{"formula": "Ba3Al2Zn", "sg": "P4/mmm, no. 123", "xc": "PET-OMAD-S (machine-learned potential)", "atomic volume [Å3/atom]": 33.1}
{"formula": "BeMg2O3", "sg": "Imm2, no. 44", "xc": "hybrid DFT (HSE06)", "calculated E_gap [eV]": 5.86}
{"formula": "ThNF", "sg": "R-3m", "case": "+0.75% biaxial strain in the (0001) plane", "xc": "SevenNet-0 (machine-learned potential)", "ΔE vs. the undeformed cell [meV atom⁻¹]": 1.374, "mean biaxial stress (tension positive) [GPa]": 1.861}
{"formula": "Mn5FeAl3", "sg": "Fmm2, no. 42", "xc": "DFT-PBEsol", "bulk modulus [GPa]": 225}
{"formula": "MgAgGaSe3", "sg": "Cm", "xc": "hybrid DFT (HSE06)", "heat of formation [eV atom⁻¹]": -0.84}
{"formula": "Sc3GaPb", "sg": "Pm-3m, no. 221", "xc": "DFT-PBEsol", "calculated E_gap [eV]": 0.00}
{"formula": "Sc2SbBi", "sg": "P63/mmc", "xc": "DFT (LDA)", "atomic volume [Å3/atom]": 25.0}
{"formula": "Mg3N2 (trimagnesium dinitride)", "sg": "P-3m1, no. 164", "xc": "DFT (r2SCAN)", "remark": "without LO-TO splitting", "maximum zone-center phonon frequency (no LO-TO splitting) [cm^-1]": 553}